Calculations on a shorted capacitor of polar (Pca21) Hf0.5Zr0.5O2 (001) between Hf(0001) electrodes (8 cation planes thick, ordered alloy, hcp Hf strained to fit the film, abrupt single-domain model, polarization counted from cubic fluorite, polarized from bottom to top, with one O moved from the film's outermost layer into the electrode at the bottom interface, one per 79 Å², neutral cell, planes counted from the interface that the polarization points away from) with r2SCAN+rVV10 (remark: not checked against measurements; the electrode is strained by up to 5.1%) yield a mean cation Bader charge in cation plane 7 of 2.66 e and a mean cation Bader charge in cation plane 8 of 2.07 e. Calculations on a P4mm PbTiO₃(001) slab between two RuO₂-terminated SrRuO₃(001) electrodes held at the same potential (17 cation layers, PbO-terminated, cubic perovskite SrRuO₃ electrodes clamped to the film's in-plane lattice, abrupt interfaces, single-domain state, Ca-terminated top interface (all outermost film cations replaced), upward polarization, planes counted from the bottom interface (the one P points away from)) with r2SCAN+rVV10 (remark: not checked against measurements) yield a mean cation Bader charge in cation plane 7 of 1.44 e, a mean cation Bader charge in cation plane 8 of 2.31 e, a mean cation Bader charge in cation plane 9 of 1.44 e, a mean cation Bader charge in cation plane 10 of 2.31 e, a mean cation Bader charge in cation plane 11 of 1.44 e and a mean cation Bader charge in cation plane 12 of 2.31 e. Calculations on a slab of hexagonal wurtzite Zn₀.₆₇Mg₀.₃₃O(0001) in contact on both sides with the (0001) surface of short-circuited titanium electrodes (8 cation layers, zigzag-chain ordered alloy, hcp Ti lattice-matched to the film, monodomain, layer 1 at the interface at the tail of P) with r2SCAN+rVV10 (remark: not checked against measurements; an electrode reconstructed; an interface reacted) yield a mean cation Bader charge in cation plane 7 of 1.11 e and a mean cation Bader charge in cation plane 8 of -0.16 e. With r2SCAN+rVV10, we obtain for a short-circuited Mo(110)/wurtzite Al₀.₆₇Sc₀.₃₃N(0001)/Mo(110) capacitor (8 cation planes thick, ordered alloy with zigzag chains of the rarer cation, bcc Mo strained to fit the film, abrupt single-domain model, with Ta in place of the metal of the electrode's first plane at its top interface, polarized away from the top interface, planes counted from the interface that the polarization points away from) (remark: not checked against measurements) a mean cation Bader charge in cation plane 7 of 2.22 e and a mean cation Bader charge in cation plane 8 of 2.03 e. With r2SCAN+rVV10, we obtain for a shorted capacitor of polar (Pca21) Hf0.5Zr0.5O2 (001) between W(110) electrodes (8 cation planes thick, ordered alloy, bcc W strained to fit the film, abrupt single-domain model, polarization counted from cubic fluorite, with Ta in place of the metal of the electrode's first plane at its top interface, polarized away from the top interface, planes counted from the interface that the polarization points away from) (remark: not checked against measurements) a mean cation Bader charge in cation plane 7 of 2.66 e and a mean cation Bader charge in cation plane 8 of 2.28 e. Calculations on a shorted capacitor of wurtzite Ga0.67Sc0.33N (0001) between Ir-ended IrAl(001) electrodes (8 cation planes thick, ordered alloy with zigzag chains of the rarer cation, CsCl-type IrAl strained to fit the film, abrupt single-domain model, planes counted from the interface that the polarization points away from) with r2SCAN+rVV10 (remark: not checked against measurements) yield a mean cation Bader charge in cation plane 7 of 1.69 e and a mean cation Bader charge in cation plane 8 of 1.51 e. With r2SCAN+rVV10, we obtain for a shorted capacitor of polar (Pca21) Hf0.5Zr0.5O2 (001) between Mo(110) electrodes (8 cation planes thick, ordered alloy, bcc Mo strained to fit the film, single domain, polarization counted from cubic fluorite, with Sn in place of all the outermost cations at its top interface, polarized away from the top interface, planes counted from the interface that the polarization points away from) (remark: not checked against measurements; an interface reacted) a mean cation Bader charge in cation plane 7 of 2.66 e and a mean cation Bader charge in cation plane 8 of 2.31 e. With r2SCAN+rVV10, we obtain for (001)-oriented polar orthorhombic Hf₀.₅Zr₀.₅O₂ (space group Pca2_1) between short-circuited hafnium-terminated HfN(111) electrodes (8 cation planes thick, ordered alloy, rock-salt HfN strained to fit the film, abrupt single-domain model, polarization counted from cubic fluorite, polarized from bottom to top, with one O moved from the film's outermost layer into the electrode at the top interface, one per 79 Å², neutral cell, planes counted from the interface that the polarization points away from) (remark: not checked against measurements; the electrode is strained by up to 5.3%; the film became distorted at an interface) a mean cation Bader charge in cation plane 7 of 2.41 e and a mean cation Bader charge in cation plane 8 of 1.87 e.